DFT results

At the r²SCAN+DMFT at 600 K with a fixed double counting, paramagnetic level, ZrFe₄Al₈ (space group I4/mmm) (double counting: fixed, bands: r2scan, kelvin: 600) shows an energy gap from paramagnetic DMFT of 0.0 eV, a largest persistent on-site moment along one axis in the paramagnetic DMFT solution of 0.90 μB and a largest instantaneous local magnetic moment along one axis from DMFT of 1.84 μB.
At the PBEsol+DMFT at 600 K with a fixed double counting, paramagnetic level, Ti₂FeNi₃ZnSn (space group R3m) (double counting: fixed, bands: pbesol, kelvin: 600) shows an energy gap from paramagnetic DMFT of 0.0 eV, a DMFT mass enhancement of 1.68, a Sommerfeld parameter γ per f.u. in dynamical mean-field theory (DMFT) of 23.4 mJ/(mol K²), a largest persistent on-site moment along one axis in the paramagnetic DMFT solution of 0.87 μB and a largest instantaneous local magnetic moment along one axis from DMFT of 1.88 μB.
At the PBEsol+DMFT at 600 K with a fixed double counting, paramagnetic level, Co₂ZnGe (space group Fm-3m) (double counting: fixed, bands: pbesol, kelvin: 600) shows an energy gap from paramagnetic DMFT of 0.0 eV, a DMFT mass enhancement of 1.54, a Sommerfeld parameter γ per f.u. in dynamical mean-field theory (DMFT) of 9.9 mJ/(mol K²), a largest persistent on-site moment along one axis in the paramagnetic DMFT solution of 0.23 μB and a largest instantaneous local magnetic moment along one axis from DMFT of 1.35 μB.
According to r²SCAN+DMFT at 600 K with a fixed double counting, paramagnetic, MoMn₃C₂ (space group P-3m1) (double counting: fixed, bands: r2scan, kelvin: 600) has an energy gap from paramagnetic DMFT of 0.0 eV.